Computed values

Formula  Symmetry  System  Theory  Remark  Result
NaPbSeI  R3m  -  rMS-RPBEl  -  volume 33 Å³/atom
Ge3Si6C  Cm  -  MACE-MPA-0 (machine-learned potential)  -  volume 19 Å³/atom
ordered Mg0.2Zn0.8  I4/m  in the MgAl4 lattice  r²SCAN  -  mean distance to the nearest neighbour 2.782 Å; mean distance from the Zn site to its 12 nearest neighbours 2.885 Å
Cd3SnS3Te  R3m  in the Cd3ZnS3Te lattice  PET-OMAD-S (machine-learned potential)  without LO-TO splitting  top optical phonon 278 cm-1
Cu2InAlS4  I-42m  uniaxial [001] strain of -1.5%  mBEEF  -  volume 20 Å³/atom
HfIn  P4/nmm  -  GGA-PBEsol  -  volume 22 Å³/atom
Ta8In  I4/mmm  -  r²SCAN+SOC  -  density of states within about 0.2 eV of the Fermi level 0.951 states/eV per atom
CsCl-type CoGa  -  applied [001]–[110] shear of +4.5%  AM05  without LO-TO splitting  top optical phonon 279 cm-1
Au5Ag  P-62m  applied [0001]–[11-20] shear of +1.5%  HSE06  -  calculated band gap 0.0 eV
Ag2Zn2AlGaSe6  P1  -  HSE06  -  calculated band gap 1.3 eV
MoCo8  I4/mmm  -  GGA-PBEsol  -  lowest optical phonon at the zone centre (negative if imaginary) 160.7 cm⁻¹
VPt5  Cmmm  -  rev-vdW-DF2  doubtful: it includes the strain energy of another functional's geometry  energy of formation -0.3 eV/atom
Ba2CuNiO4  C2/m  -3% equibiaxial strain in (001)  r²SCAN  -  volume 15 Å³/atom
Ga2AlBN4  P-42m  -0.75% biaxial strain in the (001) plane  PBEsol+D3  -  volume 10 Å³/atom
V2WB6  R-3m  -  rSCAN  -  volume 8 Å³/atom
AgPdO2  Pmmm  -  LDA  -  volume 13 Å³/atom
CsTl2I3  P-3m1  -  LDA  -  calculated band gap 2.2 eV
Al4As3Sb  Pmm2  -0.5% biaxial strain in the (001) plane  r²SCAN  without LO-TO splitting  top optical phonon 383 cm-1
Ag2CS3  P21/m  -  r²SCAN  doubtful: it includes the strain energy of another functional's geometry  energy of formation 0.1 eV/atom
ordered Zr0.25Hf0.75C  Cmmm  -  r²SCAN  -  density 11.08 g/cm³; mean distance to the nearest neighbour 2.323 Å; lattice constant a 6.588 Å; lattice constant b 9.316 Å; lattice constant c 3.294 Å; mean distance from the Hf site to its 6 nearest neighbours 2.325 Å
Ca2Pb3O8  C2/m  at 5 gigapascals  r²SCAN  -  static permittivity 10
SrCu2S2  P-3m1  -  r²SCAN  -  volume 19 Å³/atom
ordered Mg0.2Cd0.8Te  I-4  -  r²SCAN  -  mean electron mass 0.12 m_e
Hf4Ga3Si5  Cm  -  PET-OMat-S (machine-learned potential)  -  bulk modulus 119 GPa
TiVCo2Bi2  P-4m2  in the TiVCo2Sb2 lattice  r²SCAN  -  net moment 0.2 μB/atom
SrClBr  P4/nmm  -  HSE06  -  calculated band gap 5.4 eV
AgAuAl2O4  P-6m2  uniaxial [0001] strain of +3%  PET-OMat-S (machine-learned potential)  -  energy relative to the unstrained cell 12.66 meV/atom; uniaxial stress, positive in tension 11.41 GPa
CrB-type NiB  -  -  PET-OMAD-S (machine-learned potential)  -  bulk modulus 271 GPa
BeZn4Se5  R3m  -  GGA-PBEsol  -  energy of formation -0.7 eV/atom
CdSn3Se4  P4/mmm  applied [100]–[001] shear of +3%  LDA  -  density of states within about 0.2 eV of the Fermi level 0.119 states/eV per atom
MgMnTeO6  P312  -  HSEsol  not the ground state  net moment 0.3 μB/atom
Nb3VP4  P3m1  -  r²SCAN  without LO-TO splitting  top optical phonon 407 cm-1